shorted capacitor of tetragonal (P42/nmc) ZrO2 (100) between RuAl(110) electrodes, 8 cation planes thick, clamped to the polar phase's lattice, pseudocubic indices, fourfold axis in the plane along the polar phase's long axis, CsCl-type RuAl strained to fit the film, abrupt single-domain model
functional: RPBE on r2SCAN+rVV10 geometries
remark: the same calculation in HSE06 missed its lab check
electron barrier (mean of both interfaces): 0.96 eV
hole barrier (mean of both interfaces): 3.17 eV

shorted metal-ferroelectric-metal structure of Pca2_1 ZrO₂(001) with Ti-terminated TiN(111) as top and bottom electrodes, 8 cation planes thick, rock-salt TiN strained to fit the film, abrupt single-domain model, polarization counted from cubic fluorite, with 1/2 O removed for each outermost cation at its top interface, polarized toward the top interface
functional: LDA on r2SCAN+rVV10 geometries
remark: the same calculation in HSE06 missed its lab check; a band edge is near the Fermi level in r2SCAN+rVV10, so carriers may spill into the film; electrons in the film probably pin an interface's barrier
electron barrier (interface that the polarization points away from): 0.71 eV
electron barrier (interface that the polarization points toward): 0.24 eV
hole barrier (interface that the polarization points away from): 3.11 eV
hole barrier (interface that the polarization points toward): 3.59 eV

Mo(110)/w-Al₀.₆₇Sc₀.₃₃N(0001)/Mo(110) capacitor in short circuit, 8 cation planes thick, ordered alloy with zigzag chains of the rarer cation, bcc Mo strained to fit the film, abrupt single-domain model, with Ta in place of the metal of the electrode's first plane at its top interface, polarized toward the top interface
functional: HSE06 band edges on the r2SCAN+rVV10 line-up
remark: this method missed its lab check
electron barrier (interface that the polarization points away from): 1.40 eV
electron barrier (interface that the polarization points toward): 1.81 eV
hole barrier (interface that the polarization points away from): 2.86 eV
hole barrier (interface that the polarization points toward): 2.45 eV

short-circuited Ru(0001)/Pca2_1-Hf₀.₅Zr₀.₅O₂(111)/Ru(0001) heterostructure, 6 cation planes thick, ordered alloy, hcp Ru strained to fit the film, abrupt single-domain model, polarization counted from cubic fluorite, with Ge in place of all the outermost cations at its top interface, polarized toward the top interface
functional: r2SCAN+rVV10
remark: the same calculation in HSE06 missed its lab check; the film became distorted at an interface
electron barrier (interface that the polarization points away from): 1.82 eV
electron barrier (interface that the polarization points toward): 2.30 eV
hole barrier (interface that the polarization points away from): 2.75 eV
hole barrier (interface that the polarization points toward): 2.27 eV

wurtzite-type AlN(0001) capacitor with Ti-terminated TiN(111) electrodes at zero bias, 8 cation planes thick, rock-salt TiN strained to fit the film, abrupt single-domain model, with 2/3 N added for each outermost cation at its top interface, polarized away from the top interface
functional: TASK on r2SCAN+rVV10 geometries
remark: the same calculation in HSE06 missed its lab check; an electrode reconstructed
electron barrier (interface that the polarization points away from): 3.93 eV
electron barrier (interface that the polarization points toward): 3.33 eV
hole barrier (interface that the polarization points away from): 2.06 eV
hole barrier (interface that the polarization points toward): 2.66 eV